DFT results

gaseous SnCl4(OH2), name: aquatetrachlorotin by ωB97X-D3(BJ) -> maximum Cl–Sn–O valence angle 177 deg
gaseous SnCl3(OPh)⁺, doublet, cation of: trichloro(phenoxo)tin by ωB97X-D3(BJ) -> maximum Cl–Sn–O valence angle 104 deg